Computed values

Within r²SCAN, Ta impurity at the Sigma 3 (112) symmetric tilt boundary about [1-10] in bcc W (Γ = 1/0.74 atoms/nm²) (remark: not checked against measurements) is found to have a segregation energy to the free surface, referenced to a substitutional solute in bulk W, most favourable site on either fracture surface (negative favours segregation) of -0.12 eV.